First-principles data

* MgGaAlSeSTe₂ (#1): MS2 (remark: doubtful: it includes the strain energy of another functional's geometry) formation energy per atom -0.8 eV atom⁻¹
* InBPAs (Pmm2): DFT (LDA) formation energy per atom 0.0 eV atom⁻¹
* CsCl₃ (#166): DFT (PBEsol) formation energy per atom -1.1 eV atom⁻¹
* Cu2InAlSeS3 (P1): GAM formation energy per atom -0.4 eV atom⁻¹
* ZrSnS₄ (#82): DFT (PBEsol) formation energy per atom -0.7 eV atom⁻¹
* Sn₃Si₃Ge₂ (#8): PET-MAD-S 1.6 (machine-learned potential) formation energy per atom 0.1 eV atom⁻¹
* MnCo₂Pd (#99): DFT (r2SCAN) (remark: doubtful: it relaxed to a cell whose proportions differ from the given one's by over 8%) formation energy per atom -0.1 eV atom⁻¹
* Ag₄TeS₇ (#1): DFT (r2SCAN) formation energy per atom -0.1 eV atom⁻¹
* TiMoRu2 (Cmcm): OFR2 (remark: doubtful: it includes the strain energy of another functional's geometry) formation energy per atom -0.3 eV atom⁻¹
* HfTeH₂ (#107): DFT (PBEsol) formation energy per atom -0.6 eV atom⁻¹
* InAl₂As₂Sb (#156): DFT (PBEsol) formation energy per atom -0.2 eV atom⁻¹
* Y₃LuO₆ (#156): optPBE-vdW formation energy per atom -3.8 eV atom⁻¹
* Ti₃TaN (#221): MACE-MPA-0 (machine-learned potential) formation energy per atom -0.7 eV atom⁻¹
* Sc₂PdCu (#123): AM05 formation energy per atom -0.6 eV atom⁻¹
* Au₂SnSTe₂ (#156): DFT (r2SCAN) formation energy per atom -0.1 eV atom⁻¹
* SnTiSSe3 (P3m1): BEEF-vdW formation energy per atom -0.7 eV atom⁻¹